First-principles data

Within LDA, In3GaAl2Sb6 [Pmm2] (remark: doubtful: the gap is so narrow that the bands may be crossed or inverted) is found to have a theoretical energy gap of 0.13 eV.